Y4SnC2S (P-6m2), tin-119 Mössbauer spectra by r2SCAN → tin isomer shift referenced to SnO2 or CaSnO3 2.29 mm/s, electric quadrupole splitting at the tin nucleus 3.37 mm/s, Vzz at the Sn nucleus -40.7 ×10²¹ V/m², ηQ(Sn) 0.00